Computed values

* NiSi (Pnma), random substitution of nickel by molybdenum, 12.0 defects per 100 lattice sites, i.e. 24% of the Ni sublattice: PBEsol (remark: a cell changed shape, which a film might not allow) shortest distance from Mo to the nearest Mo 2.54 Å, shortest distance from Mo to the nearest Ni 2.63 Å, shortest distance from Mo to the nearest Si 2.34 Å, shortest distance from Ni to the nearest Ni 2.48 Å, shortest distance from Ni to the nearest Si 2.21 Å, shortest distance from Si to the nearest Si 2.40 Å